Simulation summary

V1.5Cr1.5S4 (C2/m), random alloy | r²SCAN | cell volume per atom: 17 Å3/atom
cubic Sc2O3 (Ia-3), N on O's site next to a vacancy of Sc | r²SCAN | charge-state transition level (4+/2+) referenced to the VBM: 0.27 eV | charge-state transition level (2+/+) referenced to the VBM: 1.48 eV | charge-state transition level (+/0) referenced to the VBM: 1.60 eV | charge-state transition level (0/3-) referenced to the VBM: 2.35 eV | charge-state transition level (3-/4-) referenced to the VBM: 2.99 eV